| compound | space group | system | theory | remark | result |
|---|---|---|---|---|---|
| tetragonal barium tritelluride | P-42<sub>1</sub>m | self-trapped hole (STH) | r2SCAN+rVV10 | no self-trapped carrier was found | trapping energy 0.00 eV |
| Y2Pd2In | P4/mbm | (100) surface, ending in half a plane of In over Pd | r²SCAN | - | surface energy 1.31 J/m2 |
| trigonal AgScSe<sub>2</sub>(10-11) surface | P-3m1 | half a layer of Ag termination above Se | r²SCAN | - | tensile surface stress averaged over directions 0.4 N/m |
| triclinic bismuth octaborate(100) surface | P-1 | BiB<sub>2</sub>O<sub>7</sub> termination above BO | r²SCAN | - | outer atoms move out from slab middle (Bi) -0.48 Å |
| double perovskite Ba<sub>2</sub>ScSbO<sub>6</sub> | - | Sb-on-Sc antisite | r2SCAN with HSE06 band edges | further charges may be stable | zero phonon line (hole capture at charge 0) 2.72 eV; relaxation energy (hole capture at charge 0) 0.91 eV; mean phonon energy (hole capture at charge 0) 76 meV; lower bound on the Huang Rhys factor (hole capture at charge 0) 11.9; classical barrier to nonradiative capture (hole capture at charge 0) 0.91 eV; emission peak if radiative (hole capture at charge 0) 1.81 eV |
| Sr3EuRhO6 | R-3c | (02-21) surface, ending in O (out of SrEuO2) over O, Sr2Rh, O, O and SrEuO2 and, on the other side, ending in O over SrEuO (out of SrEuO2) and O | r²SCAN | - | mean surface energy 1.34 J/m²; mean tensile surface stress averaged over directions 0.3 N/m |
| Sr4YIn5 | P4/mmm | (100) surface, ending in 4 In (out of 5 In) over Sr4Y | r²SCAN | - | work function 3.88 eV |
| hexagonal potassium arsenide(0001) surface | P6<sub>3</sub>/mmc | K termination above KAs, from the bulk band edges | HSE06 | - | ionization energy 2.38 eV |